DFT results

crystal; space group; method; remark; formation energy [eV atom⁻¹]
KLi2BiS4; I-42m; optB86b-vdW; doubtful: it includes the strain energy of another functional's geometry; -0.87
Ti3Pt2PdGa2Al; Amm2; HSE; -; -0.91
Ti2Pt2NiCuAl2; P-4m2; DFT-LDA; doubtful: it includes the strain energy of another functional's geometry; -0.76
TiMoTe4; Pmmn; HSE; doubtful: it includes the strain energy of another functional's geometry; -0.46
NbRh2Cu; P4/mmm; DFT-LDA; -; -0.40
Ti6Fe4ZnIn; I4/mmm; r²SCAN; -; -0.18
Sr2Ga3Al4Si; P-4m2; mBEEF; doubtful: it includes the strain energy of another functional's geometry; -0.34
Ir7Sn; Fm-3m; rVV10; -; 0.03